Computed values

Task: estimate the PBEsol at r2SCAN's lattice result for F_O in alpha-quartz SiO2 (C1 geometry, q = -1).
Answer: length of the defect's F-Si bond 1.716 Å

Task: estimate the r2SCAN+rVV10 result for an F atom (bonded to Si of the surface; one of 2 alike) of reacted F2 (split into 2 × F (on Si)) on H/Si(111) (1 ML, one H on each top Si) (coverage = 0.87/nm2) (remark: other products may be lower).
Answer: adsorbate–surface F–Si bond length 1.62 Å and height z (z = 0 at the top heavy atom of the adsorbate-free surface) 1.7 Å